When antimony(III) oxyfluoride [No. 62] is calculated with r²SCAN+rVV10, the average Sb Bader charge is 2.07 e, the average O Bader charge is -1.28 e and the average F Bader charge is -0.79 e.
When La2PdIn3 [No. 25] is calculated with r2SCAN meta-GGA, the average La Bader charge is 1.44 e, the average Pd Bader charge is -1.10 e and the average In Bader charge is -0.59 e.